Formula & Case & Theory & Remark & Lower limit of log10 of the uptake-rate ratio W(110)/SiOCH at 150 °C & Upper limit of log10 of the uptake rate on W(110) over that on SiOCH at 150 °C \\
\hline
bare W(110) versus methylated amorphous SiO2 (a model of SiOCH), with 2.8 Si-CH3 and 1.4 OH per nm² & initial uptake of bis(ethylcyclopentadienyl)ruthenium after the inhibitor aniline (100 Pa; a full layer wherever it stays), precursor at 10 Pa & transition-state theory on optB88-vdW//r2SCAN+rVV10 (no better than guessing on published processes) & r2SCAN+rVV10 missed its lab check on sticking probabilities; first steps on ideal surfaces, not a film's selectivity; one patch of a glass that a learned potential made; the limits are for a further step that takes 1 s or no time; the slab may have a lower form; this approach missed its lab check on selectivity; uptake on SiOCH is rough; uptake on W(110) may be too high & 14.4 & 18.1 \\